First-principles data

## Ga dangling bond (backed by three N) with added SH near the interface of HfO2 on GaN(0001), 0.7 Å into the GaN from interface 1, the Ga face, (0001), of GaN against HfO2
r2SCAN results
remark: one site in one model; the passivant also bonds to other atoms; its depth differs with its charge; this method missed its lab check
S-H bond length (charge state 0): 1.349 Å
harmonic S-H stretch wavenumber (charge state 0): 2564 cm-1
anharmonic S-H stretch wavenumber (charge state 0): 2419 cm-1
harmonic S-D stretch wavenumber (charge state 0): 1841 cm-1
anharmonic S-D stretch wavenumber (charge state 0): 1767 cm-1

## an SnS-type monolayer of PbGeS2 (Ge and S above, Pb and S below), in a form with no polar shift, on its own relaxed lattice
r2SCAN results
remark: not checked against measurements
energy relative to the polar form: 190.52 meV per 4-atom cell

## gaseous BF3(SMe2), name: (dimethyl sulfide)trifluoroboron
binary-encounter-Bethe (BEB) theory on G0W0 levels//ωB97X-D3(BJ) results
remark: not checked against measurements
total electron-impact ionization cross section at 100 eV: 14.0 Å²
total electron-impact ionization cross section at 200 eV: 11.9 Å²
total electron-impact ionization cross section at 500 eV: 7.35 Å²
total electron-impact ionization cross section at 1000 eV: 4.56 Å²

## hybrid organosilica glass (SiCOH) with CH2 substituted for one in four bridging oxygens (simulation cell Si32C16O48H32), reaction Si-O + CH3OH → Si-OCH3 + H-O of one molecule with one Si-O bond, at one 1.62 Å bond picked as typical, with the attacked Si bonded to 3 O and 1 C, and the leaving O to 2 Si at an angle of 133° to the bond
r2SCAN+rVV10 results
remark: this method missed its lab check on reaction energies; the glass is a bond-switching model
reaction energy (from the free gas and the empty glass, negative if favourable): 1.03 eV

## ordered Hf0.5Zr0.5O2 (space group No. 7), oxygen-oxygen pair (O_i–O_i), polar orthorhombic phase, Hf and Zr in alternate (001) planes, charge 0, at a 3-fold site of O, C1 symmetry, local vibrational mode: the highest of 2, mainly a stretch of O-O
r2SCAN results
remark: its lab check passed, but had no case like this; the structure may be metastable in r2SCAN
harmonic wavenumber: 942 cm-1
harmonic wavenumber (¹⁸O in place of ¹⁶O at both of the defect's O): 921 cm-1
harmonic wavenumber (¹⁸O in place of ¹⁶O at an O 1.45 Å from the defect's O): 913 cm-1

## titanium silicon carbide (space group No. 194), sodium diffusion by exchange with a vacancy, on Si's site, paired with a vacancy of Si
r2SCAN results
remark: not checked against measurements
solute-vacancy binding energy (positive if they attract): -0.08 eV

## c-indium oxide, cobalt-on-indium substitution, on the In site with 6 O neighbours at a mean 2.18 Å, net spin 4 μB at charge 0 and 3 μB at charge -1
r2SCAN results
remark: the spin is unsure; a lower electronic state was found; one charge would lose its carrier to a band; such energies were too low in their lab check
vertical photoionization energy (electron release from charge -1): 0.63 eV

## Zr-doped InAs (F-43m, 5.6×10²⁰ cm⁻³, 3.12% of In sites substituted), periodic array of neutral dopants, at the undoped r2SCAN+rVV10 lattice, site symmetry 222, no spin-orbit coupling
r2SCAN results
remark: the same calculation in HSE06 missed its lab check; another form is close in energy, and other methods may prefer it; dopant states pin the Fermi level, so the carrier count is an estimate
rise of the absorption edge (undoped host with as many electrons in rigid bands): 0.952 eV
optical effective mass (undoped host with as many electrons in rigid bands): 0.166 m_e
unscreened plasma energy (undoped host with as many electrons in rigid bands): 0.859 eV

## a-In-Ga-O (cation ratio In:Ga = 1:5), O atom (bonded to 2 In and 1 Ga at 1.80 to 2.14 Å), defect-free, quenched sample 5
r2SCAN results
remark: such values missed their lab check; a learned potential made the glass
quadrupole coupling C_Q of ¹⁷O: 5.22 MHz
field-gradient asymmetry η: 0.54

## Ge4SeS3 (space group P-1), vanadium (V, which isn't a vacancy) on Ge's site, an ordered alloy, on the 2i site with 3 S neighbours at a mean 2.44 Å, in the growth that favours it most, with chemical potentials relative to the elements of -2.26 eV for V and 0 eV for Ge
r2SCAN+rVV10 with HSE06 band edges results
remark: not checked against measurements
formation energy with Fermi level at valence band top (charge +1): 1.10 eV
formation energy with Fermi level at valence band top (charge 0): 1.16 eV
formation energy with Fermi level in mid gap: 1.16 eV

## amorphous SiO2 layer between (110)-oriented tungsten electrodes with an additional 1.8 oxygen atoms per square nanometre, W atom (bonded to 1 O at 2.05 Å and 10 W at 2.70 to 3.21 Å; bonded to the added O; 4.4 Å into the electrode from the electrode's other outer plane) at interstitial O (3.6 Å into the electrode from the electrode's outer plane) in a stack
PBEsol ΔSCF on r2SCAN geometries results
remark: atoms' shifts narrowly missed their lab check; one small model of the interface; the stack has a lower, rebuilt form
core-level W 4f7/2 binding energy (from the Fermi level, calibrated to one measured line): 31.36 eV
core-level W 4f binding-energy shift (relative to the mean line inside the electrode without the defect): 0.21 eV
initial-state part of the W 4f shift (relative to the mean line inside the electrode without the defect): 0.30 eV
final-state (screening) part of the W 4f shift (relative to the mean line inside the electrode without the defect): -0.09 eV

## tantalum (space group No. 229), randomly distributed substitutional Mg on Ta sites, 6.0 per 100 lattice sites
r2SCAN on PBEsol geometries results
density of states at the Fermi level: 1.1 states/(eV atom)

## clean TiN(100) slab, surface N atom (bonded to 5 Ti, and to Si of the adsorbate; 0.3 Å above the adsorbate-free surface's top heavy atom) beside intact adsorbed SiMe2Cl2, coverage 0.86 per nm²
r2SCAN+rVV10 results
remark: partly dissociated, with a bond stretched by over 18%; at best metastable, as a reacted form is lower
shortest bond length N-Ti: 2.25 Å
longest bond length N-Ti: 2.40 Å
bond length N-Si (to the adsorbate): 1.75 Å

## amorphous form of Ga2O3, O atom (of a hydroxyl; neighbours Ga at 1.87 Å (which has 4 O), Ga at 1.96 Å (5 O); H at 0.986 Å; 0.99 Å from the defect) at interstitial H (charge -1; as a hydroxyl; nearest metals Ga at 2.5 Å, Ga at 2.5 Å, Ga at 2.7 Å, Ga at 2.9 Å and Ga at 3.1 Å)
r2SCAN results
remark: such values missed their lab check; a learned potential made the glass; metals trap two of the electrons
quadrupole coupling C_Q of ¹⁷O: 8.02 MHz
field-gradient asymmetry η: 0.40

## gallium nitride, mercury-on-gallium substitution, charge 0, spin 1/2, about Cs symmetry, nucleus: N with 3 Ga at 1.94 to 1.95 Å and 1 Hg at 2.32 Å, with the most spin
r2SCAN on HSE06 geometries results
remark: in a test radical the isotropic part was over 25% off the all-electron value
isotropic ¹⁴N hyperfine coupling a: 34.9 MHz
axial ¹⁴N hyperfine coupling b (A∥ = a + 2b): 23.5 MHz

## magnesium oxide, arsenic-on-oxygen substitution
DD-RSH-CAM results
distance from the As atom to its nearest neighbour, O (charge +7): 1.70 Å
displacement of the As atom from the lattice site (charge +7): 2.15 Å

## atomic N on the stepped Ru(10-15) surface, 1.0 N atoms/nm², most stable site
rev-vdW-DF2 results
height of N above the clean surface's top atoms: 0.59 Å
distance from N to the nearest Ru: 1.91 Å
Bader charge of N: -0.86 e

## bare Al(111), ordered monolayer of the amine C10H6F17N (R-NH2 → RNH2*, R = 1H,1H,2H,2H-perfluorodecyl), 3.63 molecules per nm², 1 per cell
rev-vdW-DF2 results
remark: not checked against measurements
work function of the uncoated surface: 4.27 eV

## a-In-Ga-O (cation ratio In:Ga = 2:1), O atom (bonded to 2 In and 1 Ga; 3.27 Å from the defect) (the lower in shift of 2 such) at an O vacancy holding one H (charge -1; as H on metal; the missing O was bonded to 1 In and 2 Ga; nearest metals In at 1.7 Å, Ga at 1.9 Å, Ga at 2.4 Å, In at 3.2 Å and Ga at 3.4 Å)
r2SCAN results
remark: not checked against measurements; a learned potential made the glass; it may ionize in a larger cell; metals trap two of the electrons, and in HSE06 such forms are almost never as stable as charge +1; without the cell's charged background, about 0.2 eV higher per unit of positive charge; with the core hole its sign may differ
initial-state O 1s binding-energy shift (relative to its element's mean in the defect-free film): -0.27 eV
initial-state O 1s binding-energy shift (relative to the same atom without the defect): -0.10 eV

## elementary step Ni(CH2CHCH2)2* → Ni(CH2CHCH2)(CH2CHCH)* + H* on NiSi2(111) (Si termination) with CH3 pre-adsorbed at 5.2 per nm², 1.15 nm² cell
harmonic transition-state theory on optB88-vdW//rev-vdW-DF2 results
remark: the same calculation in rev-vdW-DF2 missed its lab check on clean surfaces' barriers; may be too fast, as any rise to the separated fragments isn't counted
log10 of the forward rate constant in s⁻¹ (200 °C): -1.7
log10 of the forward rate constant in s⁻¹ (300 °C): 0.8
log10 of the forward rate constant in s⁻¹ (400 °C): 2.6
log10 of the reaction probability per collision from the gas (300 °C, if the layer doesn't block it): -3.7

## CuAu-type In0.5Ga0.5As, beryllium-vacancy pair (Be_Ga–V_As), In and Ga in alternate (001) planes (the real alloy is mostly random), charge +2, Cs symmetry
RPBE at r2SCAN's lattice results
mean distance from Be to 3 As neighbours (for the defect's Be, 64-site cell, one k-point): 2.210 Å

## Bi3 Sb1 Te6 (space group No. 166), oxygen-on-tellurium substitution, an ordered alloy, on the 6c site with 3 Bi neighbours at a mean 3.07 Å, with the pure elements as reservoirs
r2SCAN+rVV10 with HSE06 band edges results
remark: a lower state may be missing; not checked against measurements
formation energy with Fermi level in mid gap: -0.61 eV
most stable charge with Fermi level in mid gap: 0.00 e

## one HCl molecule on free-standing monolayer h-BN with a triangular 16-atom hole (ten B and six N) whose 12 rim atoms are replaced by O, the relaxed defect's two sides differ, and one is called the upper
r2SCAN+rVV10 results
remark: r2SCAN+rVV10 missed its lab check on the few such cases measured; only a gas that has settled in a well meets a barrier
energy relative to the free gas (at the transition state for passing through): -0.212 eV

## 2H-tungsten disulfide, niobium-vacancy pair (Nb_W–V_S), 2H polytype, at the measured lattice, charge -1
r2SCAN results
Bader charge of S (mean over 2 atoms 3.9 Å from the defect's centre): -0.71 e
Bader charge of W (mean over 2 atoms 4.1 Å from the defect's centre): 1.33 e

## hexagonal lanthanum oxide, chromium-on-lanthanum substitution, charge +1, spin 1, about C3v symmetry, nucleus: O with 1 Cr at 1.82 Å and 3 La at 2.40 to 2.41 Å, 1.82 Å from the atom with the most spin
HSE06 results
isotropic ¹⁷O hyperfine coupling a: -0.24 MHz
axial ¹⁷O hyperfine coupling b (A∥ = a + 2b): 4.82 MHz
quadrupole coupling eQVzz/h of ¹⁷O: -4.08 MHz
field-gradient asymmetry η: 0.00
net spin on the atom (in its Voronoi cell): 0.048 electrons
net p spin on the atom (in its PAW sphere): 0.030 electrons

## gaseous ZrCl2Br, name: bromodichlorozirconium
binary-encounter-Bethe (BEB) theory on G0W0 levels//ωB97X-D3(BJ) results
remark: not checked against measurements
total electron-impact ionization cross section at 10 eV: 0.209 Å²
total electron-impact ionization cross section at 12 eV: 0.572 Å²
total electron-impact ionization cross section at 15 eV: 3.05 Å²
total electron-impact ionization cross section at 20 eV: 7.07 Å²
total electron-impact ionization cross section at 30 eV: 11.8 Å²
total electron-impact ionization cross section at 50 eV: 15.2 Å²

## Ru substituting for Cu at the coincidence interface of Al-terminated θ-CuAl2(001) with two sheets of graphene, one solute atom per 1.08 nm², matched at 3:20 surface cells, rotated by 15°, graphene strained by 3.5% and -0.4%
r2SCAN+rVV10 results
remark: not checked against measurements; an idealized interface, with no sites tried inside the graphene
segregation energy from a substitutional site in bulk CuAl2 (negative if bound) (most stable site): -0.21 eV

## Ta at the coincidence interface of Cu(111) with Ta-terminated trigonal Ta2N(0001), one solute atom per 0.72 nm², matched at 13:9 surface cells, rotated by 13.9°, Ta2N strained by -1.2% and -1.2%
r2SCAN results
remark: not checked against measurements; an idealized interface, with no sites tried inside the Ta2N
segregation energy from a substitutional site in bulk Cu (negative if bound) (most stable site): -0.71 eV

## elementary step AlH(CH3)2* → Al(CH3)2* + H* on Al3Ti(110) (Al termination) with CH3CH(CH3)O pre-adsorbed at 3.6 per nm², 1.4 nm² cell
RPBE//rev-vdW-DF2 results
remark: the layer rearranges into a higher form than its reference, and a lower one may exist; the barrier may be too low, as DFT didn't follow the whole path; it binds differently on the clean surface
energy of the transition state less that on the clean surface, both relative to the gas: 1.92 eV

## non-crystalline In–Ga–Zn oxide with [In]:[Ga]:[Zn] = 1:2:1, Zn atom (with a share of the trapped electrons; neighbours O at 1.97, 2.02 and 2.22 Å; nearest metal Ga at 2.44 Å; 2.02 Å from the defect) at an O vacancy with one H 2.4 Å away (charge -1; as H on metal; the missing O was bonded to 3 Ga; the metals nearest to the vacant site are Ga at 1.4 Å, Zn at 2.0 Å, Ga at 2.3 Å, Zn at 3.0 Å and Ga at 3.2 Å)
r2SCAN results
remark: a learned potential made the glass; metals trap two of the electrons, and in HSE06 such forms are almost never as stable as charge +1
gain of s electrons in the atom's sphere (relative to the same atom without the defect): 0.10

## an α-In2Se3-type monolayer of Ga2Se3, at -4% biaxial strain, uniform polarization reversal at fixed lattice, starting with the fourfold metal below and sixfold above, s is the path length over all atoms
r2SCAN+rVV10 results
remark: not checked against measurements
electrostatic potential step at s = 2.1 Å (vacuum above minus below): 0.00 V

## O vacancy near the o-HfO2(100)/a-Al2O3 interface, 1.3 Å into the amorphous Al2O3 from interface 1, at a site bonded to 3 Al
r2SCAN results
remark: one site in one model; shallow levels aren't counted; includes a wider rearrangement of the stack; a lower structure may be missing
stable charge with the Fermi level at the VBM of orthorhombic HfO2: 2 e
stable charge with the Fermi level at the CBM of orthorhombic HfO2: 0.00 e